rock-salt europium telluride; BLYP; Eu spin magnetic moment ms: 6.90 Bohr magnetons; vs experimental value: ordered moment 6.94 μB (NaCl type, for Eu, extrapolated to 0 K)
skutterudite EuOs₄Sb₁₂; BLYP; Eu spin magnetic moment ms: 6.84 Bohr magnetons; Os spin magnetic moment ms: 0.08 Bohr magnetons
EuCdGeSe₄ (Ama2); B3LYP; Eu spin magnetic moment ms: 6.94 Bohr magnetons
EuIr2Si2 (I4/mmm); revPBE+D3; Eu spin magnetic moment ms: 6.57 Bohr magnetons
EuGa2Se4 (Fddd); PBE; Eu spin magnetic moment ms: 6.86 Bohr magnetons
rock-salt EuS (Fm-3m); PBEsol; Eu spin magnetic moment ms: 6.64 Bohr magnetons
EuZn₂P₂ (P3̄m1); RPBE; Eu spin magnetic moment ms: 6.76 Bohr magnetons
perovskite europium titanate (Pm3̄m); vdW-DF2; Eu spin magnetic moment ms: 6.64 Bohr magnetons
EuSe₂ (europium diselenide) (I4/mcm); r2SCAN; Eu spin magnetic moment ms: 6.78 Bohr magnetons